{"formula": "Mo", "sg": "Im-3m", "case": "in shear on (112) along [11-1], other stresses relaxed", "xc": "r2SCAN", "ε⊥ (normal to the slip plane) at shear strain γ = 21% [%]": 5.1, "ε⊥ (normal to the slip plane) at shear strain γ = 24.5% [%]": 5.8}
{"formula": "LN (LiNbO3)", "sg": "#161", "case": "LiNbO3-type phase, under pure shear stress on (11-20) along [1-100]", "xc": "r2SCAN", "ε⊥ (normal to the slip plane) at shear strain γ = 17.5% [%]": 2.8, "ε⊥ (normal to the slip plane) at shear strain γ = 19.2% [%]": 3.4, "ε⊥ (normal to the slip plane) at shear strain γ = 21% [%]": 4.1}
{"formula": "magnesia (MgO)", "sg": "#225", "case": "shear plane (001), shear direction [100], remaining stresses zero", "xc": "r2SCAN", "ε⊥ (normal to the slip plane) at shear strain γ = 1.4% [%]": 0.0, "ε⊥ (normal to the slip plane) at shear strain γ = 3.5% [%]": 0.1, "ε⊥ (normal to the slip plane) at shear strain γ = 7% [%]": 0.4, "ε⊥ (normal to the slip plane) at shear strain γ = 10.5% [%]": 0.9, "ε⊥ (normal to the slip plane) at shear strain γ = 14% [%]": 1.9, "ε⊥ (normal to the slip plane) at shear strain γ = 17.5% [%]": 3.3}
{"formula": "aluminum nitride (AlN)", "sg": "#186", "case": "ordered alloy formed by replacing 1 out of every 8 Al atoms with Ca, wurtzite structure, neutral Al7CaN8 cell of symmetry Cm, in shear on (10-10) along [-12-10], other stresses relaxed", "xc": "r2SCAN", "remark": "the cell distorts with no load, and only one orientation of that was followed", "ε⊥ (normal to the slip plane) at shear strain γ = 21% [%]": 3.1, "ε⊥ (normal to the slip plane) at shear strain γ = 21.9% [%]": 3.2, "ε⊥ (normal to the slip plane) at shear strain γ = 22.8% [%]": 3.3, "ε⊥ (normal to the slip plane) at shear strain γ = 24.5% [%]": 3.0}
{"formula": "Ge", "sg": "Fd-3m", "case": "in biaxial tension in (100), equal strains in the plane, free along its normal", "xc": "r2SCAN", "perpendicular strain ε⊥ at an in-plane biaxial strain of 0.8% [%]": -0.6, "perpendicular strain ε⊥ at an in-plane biaxial strain of 2% [%]": -1.4, "perpendicular strain ε⊥ at an in-plane biaxial strain of 4% [%]": -2.8, "perpendicular strain ε⊥ at an in-plane biaxial strain of 6% [%]": -4.3, "perpendicular strain ε⊥ at an in-plane biaxial strain of 8% [%]": -5.9, "perpendicular strain ε⊥ at an in-plane biaxial strain of 10% [%]": -7.7}
{"formula": "iridium (Ir)", "sg": "#225", "case": "(111) equi-biaxial tensile straining with free Poisson relaxation perpendicular to the plane", "xc": "r2SCAN", "perpendicular strain ε⊥ at an in-plane biaxial strain of 0.8% [%]": -0.4, "perpendicular strain ε⊥ at an in-plane biaxial strain of 2% [%]": -1.0, "perpendicular strain ε⊥ at an in-plane biaxial strain of 4% [%]": -2.0, "perpendicular strain ε⊥ at an in-plane biaxial strain of 6% [%]": -3.0}
{"formula": "molybdenum disilicide (MoSi2)", "sg": "#139", "case": "C11b-type, stress-relaxed (110)[1-11] shear, constant hydrostatic P = 8 GPa, stress and strain referenced to the unsheared crystal at P", "xc": "r2SCAN", "ε⊥ (normal to the slip plane) at shear strain γ = 21% [%]": 2.8, "ε⊥ (normal to the slip plane) at shear strain γ = 24.5% [%]": 3.5, "ε⊥ (normal to the slip plane) at shear strain γ = 28% [%]": 4.4, "ε⊥ (normal to the slip plane) at shear strain γ = 31.5% [%]": 4.9}
{"formula": "GaAs", "sg": "F-43m", "case": "ordered alloy with Mg on 1 of 8 Ga sites, neutral Ga7MgAs8 cell of symmetry F-43m, in shear on (111) along [11-2], other stresses relaxed", "xc": "r2SCAN", "ε⊥ (normal to the slip plane) at shear strain γ = 21% [%]": -0.3, "ε⊥ (normal to the slip plane) at shear strain γ = 24.5% [%]": -0.4, "ε⊥ (normal to the slip plane) at shear strain γ = 28% [%]": -0.6, "ε⊥ (normal to the slip plane) at shear strain γ = 31.5% [%]": -0.6, "ε⊥ (normal to the slip plane) at shear strain γ = 33.2% [%]": -0.6, "ε⊥ (normal to the slip plane) at shear strain γ = 35% [%]": -0.6}
{"formula": "nickel (Ni)", "sg": "#225", "case": "shear plane (001), shear direction [100], remaining stresses zero", "xc": "PBEsol", "ε⊥ (normal to the slip plane) at shear strain γ = 1.4% [%]": 0.1, "ε⊥ (normal to the slip plane) at shear strain γ = 3.5% [%]": 0.3, "ε⊥ (normal to the slip plane) at shear strain γ = 7% [%]": 1.1, "ε⊥ (normal to the slip plane) at shear strain γ = 10.5% [%]": 2.3, "ε⊥ (normal to the slip plane) at shear strain γ = 12.2% [%]": 3.1, "ε⊥ (normal to the slip plane) at shear strain γ = 14% [%]": 4.0}
{"formula": "titanium disilicide (TiSi2)", "sg": "#70", "case": "C54, lattice parameters b < a < c, pure shear stress on (001) in the [110] direction", "xc": "r2SCAN", "ε⊥ (normal to the slip plane) at shear strain γ = 21% [%]": 1.8, "ε⊥ (normal to the slip plane) at shear strain γ = 23.6% [%]": 2.6, "ε⊥ (normal to the slip plane) at shear strain γ = 24.5% [%]": 2.8, "ε⊥ (normal to the slip plane) at shear strain γ = 25.4% [%]": 3.1, "ε⊥ (normal to the slip plane) at shear strain γ = 26.2% [%]": 3.3, "ε⊥ (normal to the slip plane) at shear strain γ = 28% [%]": 3.6}
{"formula": "palladium (Pd)", "sg": "#225", "case": "shear plane (111), shear direction [1-10], remaining stresses zero", "xc": "r2SCAN", "remark": "a lower, probably false magnetic state was set aside", "ε⊥ (normal to the slip plane) at shear strain γ = 1.4% [%]": 0.0, "ε⊥ (normal to the slip plane) at shear strain γ = 3.5% [%]": 0.1, "ε⊥ (normal to the slip plane) at shear strain γ = 7% [%]": 0.3, "ε⊥ (normal to the slip plane) at shear strain γ = 7.9% [%]": 0.3, "ε⊥ (normal to the slip plane) at shear strain γ = 8.8% [%]": 0.3, "ε⊥ (normal to the slip plane) at shear strain γ = 10.5% [%]": 0.4}
{"formula": "titanium (Ti)", "sg": "#194", "case": "shear plane (0001), shear direction [2-1-10], remaining stresses zero", "xc": "r2SCAN", "remark": "in r2SCAN the structure is unstable, or nearly so, even before it's strained", "ε⊥ (normal to the slip plane) at shear strain γ = 21% [%]": 0.4}